First-principles data

r2SCAN predicts that Zr₃Co₂Zn₃ (P6̄2m) has a reflectance (450 nm) of 54 %, a reflectance (550 nm) of 58 %, a reflectance (633 nm) of 57 % and a reflectance (650 nm) of 57 %.
r2SCAN gives YScIr₂ (Cmmm) a states at the Fermi level per eV per atom of its element (Y 4d) of 0.11, a states at the Fermi level per eV per atom of its element (Sc 3d) of 0.13 and a states at the Fermi level per eV per atom of its element (Ir 5d) of 0.38.
r2SCAN gives La2GaAl3 (Pmm2) a states at the Fermi level per eV per atom of its element (La 5d) of 0.93, a states at the Fermi level per eV per atom of its element (La 4f) of 0.054, a states at the Fermi level per eV per atom of its element (Ga 4s) of 0.010, a states at the Fermi level per eV per atom of its element (Ga 4p) of 0.23 and a states at the Fermi level per eV per atom of its element (Al 3p) of 0.24.
HSE06 predicts that BaSr₂WO₆ (P2₁/c) has a calculated least direct gap of 4.68 eV, a calculated band gap with spin-orbit coupling of 4.31 eV and a calculated least direct gap with spin-orbit coupling of 4.63 eV.
r2SCAN predicts that SrAm₂(PO₄)₂ (R3̄m) has an electrons per atom (filled shells, O 2p) of 5.0 and a band centre from the valence band top (filled shells, O 2p) of -6.74 eV.
r2SCAN predicts that Pa2MgSb2N2 (C2/m) has an electrons per atom (filled shells, Pa 6d) of 2.3, a band centre from the valence band top (filled shells, Pa 6d) of -4.16 eV, an electrons per atom (filled shells, Pa 5f) of 1.6, a band centre from the valence band top (filled shells, Pa 5f) of -2.31 eV, an electrons per atom (filled shells, Sb 5s) of 1.5 and a band centre from the valence band top (filled shells, Sb 5s) of -9.25 eV.
r2SCAN predicts that YGaSi (P63/mmc) has an absorption of a small sphere in water (400 to 700 nm) of 16 μm²/μm³ and an absorption of a small sphere in water (700 to 1350 nm) of 4.3 μm²/μm³.
r²SCAN+U predicts that Rb₂CeCoO₄ (I4̄) has a hole mass (in the ab plane) of 6.6 m_e and a hole mass (along c) of 7.8 m_e.
r²SCAN+rVV10 gives C₇H₆MnN₄O₂ (P2₁/c) a largest spin moment within a sphere of 4.01 μB, a mean spin splitting in the top 1 eV of filled states of 0.009 eV, a mean spin splitting in the bottom 1 eV of empty states of 0.018 eV and a best other order less best altermagnet of 0.0 meV per magnetic atom.
r2SCAN gives Pd₃Au₃Al (Cmmm) a permittivity at 633 nm (ε1) of -6.2 and a permittivity at 633 nm (ε2) of 16.
r²SCAN+rVV10 gives K2Sc2ZrS6 (C2/m) a mean electron effective mass of 0.80 m_e.
r2SCAN gives Cu₂AlSe₂S (Cc) (remark: metallic, and in good metals electrons carry most of the heat) a bulk over shear modulus of 3.00, a longitudinal sound speed of 4.82 km/s, a transverse sound speed of 2.32 km/s, a mean sound speed of 2.60 km/s, a Debye temperature of 285 K and a minimum lattice thermal conductivity of 0.71 W/(m K).
r2SCAN gives SrAgZn₂ (R3m) a colour CIELAB (L*) of 84, a colour CIELAB (a*) of -4, a colour CIELAB (b*) of 6 and a colour CIELAB (C*) of 7.
r2SCAN gives SrAl₂Si₂O₈ (strontium aluminosilicate) (P2₁/c) a mean Bader basin volume (Sr) of 17.9 Å³, a mean Bader basin volume (Al) of 3.5 Å³, a mean Bader basin volume (Si) of 2.8 Å³ and a mean Bader basin volume (O) of 17.9 Å³.
r2SCAN gives Y₃Ni₇Cu₂ (R3̄m) a bulk modulus of 139 GPa.
r2SCAN predicts that BaIn₆Sn₂ (P4/mmm) has a unscreened plasma energy of free electrons of 4.87 eV, a least unscreened plasma energy over polarisations of 4.61 eV, a lowest plasmon of 10.93 eV, a plasmonic quality −ε1/ε2 at 633 nm of 0.87, a sunlight absorbed by an opaque piece of 23 % and a daylight through a 10 nm film of 16 %.
r2SCAN predicts that Y₃Sc₂Ag₃ (Immm) has a mean Bader basin volume (Y) of 18.4 Å³, a mean Bader basin volume (Sc) of 18.3 Å³ and a mean Bader basin volume (Ag) of 32.1 Å³.
r²SCAN+rVV10 predicts that AuSbBr4 (C2/c) has a field gradient Vzz (Sb) of 2.65 ×10²¹ V/m², a field gradient's asymmetry (Sb) of 0.11, a quadrupole coupling size (Sb) of 34.8 MHz and a highest NQR line (Sb) of 10.4 MHz.
r²SCAN+rVV10 gives Cs2YbBrCl3 (I4mm) an electron mass (in the ab plane) of 0.40 m_e and an electron mass (along c) of 0.43 m_e.
r2SCAN predicts that ZrRuIrSn (I-4m2) has a colour CIELAB (L*) of 76, a colour CIELAB (a*) of -1, a colour CIELAB (b*) of -3 and a colour CIELAB (C*) of 3.
r2SCAN predicts that CaB2C (P42/mbc) has an interband ε2 (3 eV) of 4.4 and an interband ε2 (5 eV) of 3.6.
r²SCAN+rVV10 gives Ba₂ZrOSe₃ (Immm) an electrons per atom (filled shells, Ba 5p) of 6.0, a band centre from the valence band top (filled shells, Ba 5p) of -12.43 eV, an electrons per atom (filled shells, Zr 4d) of 2.2, a band centre from the valence band top (filled shells, Zr 4d) of -3.07 eV, an electrons per atom (filled shells, O 2p) of 4.9 and a band centre from the valence band top (filled shells, O 2p) of -2.81 eV.
r²SCAN+rVV10 gives RbAuNpS₃ (Cmcm) an electron mass (along a) of 1.8 m_e, an electron mass (along c) of 6.4 m_e and an electron mass (along b) of 42 m_e.
r²SCAN+rVV10 gives C15H9NO4S (P-1) a hole mass (at 6° from a) of 4.5 m_e and a hole mass (at 14° from the normal to the ac plane) of 21 m_e.
r²SCAN shifted to the HSE06 gap predicts that Sr₂CuGaO₃S (P4/nmm) has a refractive index at 589 nm (across c) of 2.30 and a refractive index at 589 nm (along c) of 2.26.
r2SCAN predicts that K₂NaPuO₅ (Immm) has a distance to the next valence band of its spin of 0.21 eV.
HSE06 gives Sr₂YAgS₄ (P2/m) a calculated least direct gap of 2.43 eV and a calculated band gap with spin-orbit coupling of 1.89 eV.
r²SCAN + spin-orbit coupling predicts that Ca₂IrH₅ (I4mm) has a valence spin splitting of 35 meV, a valence spin splitting coefficient α of 0.48 eV Å, a conduction spin splitting of 0.00 meV and a conduction spin splitting coefficient α of 0.13 eV Å.
r2SCAN gives LaPd₂Ge₂ (I4/mmm) a shear modulus of 42.7 GPa, a Young's modulus of 114 GPa, a Poisson ratio of 0.33, a density of 8.48 g/cm³, a hydrostatic bulk modulus of 113 GPa and a universal anisotropy index of 0.30.
r2SCAN predicts that Ti₄IrC₂ (Cmcm) has a field gradient Vzz (C) of 0.21 ×10²¹ V/m² and a field gradient's asymmetry (C) of 0.59.
r²SCAN+rVV10 gives CsMnNpS3 (P21/m) a volume of 29.5 Å³/atom.
r2SCAN gives Sr4Hf3TiO12 (P-1) an elastic constant (C45) of 0.2 GPa, an elastic constant (C46) of -1.5 GPa and an elastic constant (C56) of -0.1 GPa.